Calculated properties

* Mg2MnSe3 (Imm2), pressure: 1 GPa: DFT (PBEsol) lattice parameter along the a axis 4.156 Å, b-axis lattice constant 12.39 Å, unit-cell parameter c 5.831 Å, ρ_calc 3.765 g/cm^3, ⟨dNN⟩ 2.510 Å, minimum first-shell distance around Mn 2.483 Å
* GaHfLiPt (F-43m): HSE06 hybrid DFT E_form -0.97 eV/atom
* CrHfF6 (I4/mmm): CAM-B3LYP theoretical band gap 7.12 eV
* B4Co3Fe4Ni (Amm2): r2SCAN meta-GGA volume 8.9 Å3/atom
* ordered In0.4Ga0.6P0.8As0.2 (R3m): HSE06 hybrid DFT theoretical band gap 1.07 eV
* Ge2MgO7Ti (C2): SevenNet-0 (machine-learned potential) (remark: without LO-TO splitting) top zone-centre optical mode 861 cm⁻¹
* Nb2PdTe6 (C2/m), -3% axial strain in the [010] direction: r²SCAN+rVV10 volume 26.8 Å3/atom
* WMoSSe3 (Pm), +1.6% uniaxial strain along [010]: r²SCAN+D3(BJ) volume 20.1 Å3/atom